Simulation summary

## Eu2HfZrO6 (I4/m)
GGA-PBE results
theoretical least direct gap: 0.26 eV

## IrAsTe (Pmn2₁, No. 31)
r2SCAN+D4 results
energy of formation: -0.50 eV/atom

## SnMgLi₂Se₄ (Pc, No. 7), gap: HSE06, wavelength: 589, thickness: 500
r2SCAN+rVV10 results
theoretical Kane energy of the transition across the least direct gap: 4.23 eV

## CdCu₂Y₂Te₅ (R3m, No. 160)
HSE06 results
theoretical least direct gap: 1.80 eV